With TASK, we obtain for a C dangling bond (backed by three Si) with added SH near the interface of SiO2 on the polar faces of 4H-SiC (interface 2 (SiO₂ on the carbon face, (0001̄), of 4H-SiC), 0.9 Å into the 4H-SiC) (remark: one site in one model; one charge is only metastable; a lower structure may be missing; the same calculation in HSE06 missed its lab check) an Et − Ev (+2/+1), 4H-SiC of -0.39 eV.